Calculations on interstitial hydrogen in amorphous InGaZnO4 (mean over 4 sites with 1 In + 1 Zn around the hydroxyl's O) with hybrid DFT (HSE06) (remark: a learned potential made the glass; not checked against measurements) yield a lowest single-step proton hopping barrier between O atoms, charge state +1 of 0.87 eV.